{"formula": "In6TeS2Se3", "case": "two-dimensional (2D) nanosheet", "xc": "r2SCAN meta-GGA", "lattice constant a [Å]": 4.040, "unit-cell parameter b [Å]": 20.89, "thickness between the outermost atoms [Å]": 5.656}
{"formula": "ordered Mg0.75Zn0.25O", "sg": "C2/c", "case": "Cu atom occupying a Zn lattice site (CuZn), 1 in 4", "xc": "r2SCAN meta-GGA", "lattice constant a [Å]": 10.27, "unit-cell parameter b [Å]": 5.996, "cell parameter along the c axis [Å]": 5.147, "⟨d_NN⟩ (dopant site, 6-fold coordination) [Å]": 2.128, "relative change in volume per atom [%]": -0.138}
{"formula": "Zn2HgS2Se", "sg": "P3m1", "xc": "r2SCAN meta-GGA", "lattice constant a [Å]": 3.989, "cell parameter along the c axis [Å]": 9.870}
{"formula": "AlZn2Ba", "sg": "R-3m", "xc": "r2SCAN meta-GGA", "lattice constant a [Å]": 4.419, "cell parameter along the c axis [Å]": 17.82}